Pd6CuGa [P4/mmm] by DFT (r2SCAN) → interband ε2 (0.5 eV) 103, interband ε2 (0.75 eV) 65, interband ε2 (1 eV) 28, interband ε2 (1.25 eV) 24, interband ε2 (1.5 eV) 23, interband ε2 (2 eV) 19
Zr5Co2Ir [#140] by DFT (r2SCAN) → interband ε2 (0.5 eV) 86, interband ε2 (0.75 eV) 67, interband ε2 (1 eV) 50, interband ε2 (1.25 eV) 41, interband ε2 (1.5 eV) 32, interband ε2 (2 eV) 25
Ca3IrGe3 [#63] by DFT (r2SCAN) → interband ε2 (0.5 eV) 13, interband ε2 (0.75 eV) 13, interband ε2 (1 eV) 13, interband ε2 (1.25 eV) 13, interband ε2 (1.5 eV) 15, interband ε2 (2 eV) 19
MgCuSn [P63mc] by DFT (r2SCAN) → interband ε2 (0.5 eV) 29, interband ε2 (0.75 eV) 13, interband ε2 (1 eV) 18, interband ε2 (1.25 eV) 12, interband ε2 (1.5 eV) 12, interband ε2 (2 eV) 15
AgZn3Al [Cm] by DFT (r2SCAN) → interband ε2 (0.5 eV) 144, interband ε2 (0.75 eV) 98, interband ε2 (1 eV) 71, interband ε2 (1.25 eV) 46, interband ε2 (1.5 eV) 31, interband ε2 (2 eV) 21
CaPt4P2 [#136] by DFT (r2SCAN) → interband ε2 (0.5 eV) 77, interband ε2 (0.75 eV) 56, interband ε2 (1 eV) 32, interband ε2 (1.25 eV) 32, interband ε2 (1.5 eV) 23, interband ε2 (2 eV) 18
BaRuSi [#63] by r2SCAN+rVV10 → interband ε2 (3 eV) 6.3, interband ε2 (5 eV) 4.7
TiTaCrRh [F-43m] by DFT (r2SCAN) → interband ε2 (0.5 eV) 45, interband ε2 (0.75 eV) 58, interband ε2 (1 eV) 44, interband ε2 (1.25 eV) 54, interband ε2 (1.5 eV) 36, interband ε2 (2 eV) 46
CuTa2Se6 [#12] by r2SCAN+rVV10 → interband ε2 (0.5 eV) 27, interband ε2 (0.75 eV) 8.3, interband ε2 (1 eV) 13, interband ε2 (1.25 eV) 7.9, interband ε2 (1.5 eV) 6.0, interband ε2 (2 eV) 12
Nb2Ru2Zn [#63] by DFT (r2SCAN) → interband ε2 (3 eV) 28, interband ε2 (5 eV) 12
Hg2GeSe [#31] by r2SCAN+rVV10 → interband ε2 (3 eV) 15, interband ε2 (5 eV) 6.2
Y2CSb [#194] by DFT (r2SCAN) → interband ε2 (3 eV) 6.6, interband ε2 (5 eV) 8.4
Zr3C2N [#139] by DFT (r2SCAN) → interband ε2 (3 eV) 8.9, interband ε2 (5 eV) 11
La4IrTe2Se [#10] by r2SCAN+rVV10 → interband ε2 (3 eV) 9.3, interband ε2 (5 eV) 10
HfMoAl [#74] by DFT (r2SCAN) → interband ε2 (3 eV) 14, interband ε2 (5 eV) 7.3
IrCuGa4 [#141] by DFT (r2SCAN) → interband ε2 (0.5 eV) 99, interband ε2 (0.75 eV) 69, interband ε2 (1 eV) 45, interband ε2 (1.25 eV) 29, interband ε2 (1.5 eV) 17, interband ε2 (2 eV) 8.8